Computed values

[PBE+D3(BJ)] Pt3 Se5 Te1 [P3m1], (0001) plane strained biaxially by +4.5%, remaining dimensions unchanged: energy relative to the unstrained cell = 55.27 meV/atom, mean in-plane stress, positive in tension = 8.973 GPa
[LDA] ordered W0.5Mo0.5Te2 [P-6m2], (0001) plane strained biaxially by -3%: energy relative to the unstrained cell = 26.11 meV/atom, mean in-plane stress, positive in tension = -6.084 GPa
[PET-OMat-S+D3(BJ) (machine-learned potential)] Bi2Te3, sheet, +3% uniaxial strain along a shortest lattice vector, other dimensions held: energy relative to the unstrained cell = 4.291 meV/atom, uniaxial stress, positive in tension = 1.361 N/m
[SCAN] WSTe [P-6m2], +3.6% uniaxial strain along [11-20] (remark: doubtful: it includes the strain energy of another functional's geometry): energy relative to the unstrained cell = 8.293 meV/atom
[PBEsol] Hf2 O9 Sr3 Zr1 [P4/mmm], (001) plane strained biaxially by +1.5%: energy relative to the unstrained cell = 7.203 meV/atom, mean in-plane stress, positive in tension = 5.635 GPa
[Stillinger-Weber (force field)] ordered Cd0.25Zn0.75Se [P-43m], (001) plane strained biaxially by +0.8%: energy relative to the unstrained cell = 0.945 meV/atom, mean in-plane stress, positive in tension = 0.788 GPa
[GFN1-xTB (tight binding)] ordered Zr0.2Ti0.8N [R-3m], (0001) plane strained biaxially by +0.8%: energy relative to the unstrained cell = 2.029 meV/atom, mean in-plane stress, positive in tension = 3.528 GPa
[PET-OMat-S+D3(BJ) (machine-learned potential)] Mo1 S4 Se4 W3 [Cm], strained +3% in shear between [001] and [010]: energy relative to the unstrained cell = 4.183 meV/atom, shear stress = 2.386 GPa
[PBEsol] Fe1 Pt1 [R-3m], (0001) plane strained biaxially by -3%, remaining dimensions unchanged (remark: not the ground state; doubtful): energy relative to the unstrained cell = 45.98 meV/atom
[GFN1-xTB (tight binding)] Ge1 N4 Si2 [Cc], uniaxial [010] strain of -2.4%, laterally clamped: energy relative to the unstrained cell = 6.327 meV/atom, uniaxial stress, positive in tension = -7.880 GPa
[rev-vdW-DF2] In1 O4 Sc1 Zn1 [R3m], (0001) plane strained biaxially by +1.5%, remaining dimensions unchanged: energy relative to the unstrained cell = 6.480 meV/atom, mean in-plane stress, positive in tension = 5.249 GPa
[PBEsol] wurtzite ZnO [P63mc], +3.6% shear strain between [0001] and [11-20]: energy relative to the unstrained cell = 1.704 meV/atom, shear stress = 1.285 GPa
[PET-OMAD-S (machine-learned potential)] Co2 Ni1 Si6 [P-3m1], (0001) plane strained biaxially by -1.5%, remaining dimensions unchanged: energy relative to the unstrained cell = 7.659 meV/atom, mean in-plane stress, positive in tension = -6.559 GPa
[PBE] Hf1 O6 Sr2 Ti1 [Amm2], uniaxial [010] strain of -2%: energy relative to the unstrained cell = 3.902 meV/atom, uniaxial stress, positive in tension = -4.505 GPa
[GFN1-xTB (tight binding)] rock-salt vanadium monocarbide [Fm-3m], (001) plane strained biaxially by -2%: energy relative to the unstrained cell = 8.987 meV/atom, mean in-plane stress, positive in tension = -9.782 GPa
[PBEsol] aluminium antimonide (AlSb) [F-43m], (001) plane strained biaxially by +3%, remaining dimensions unchanged: energy relative to the unstrained cell = 18.80 meV/atom, mean in-plane stress, positive in tension = 3.182 GPa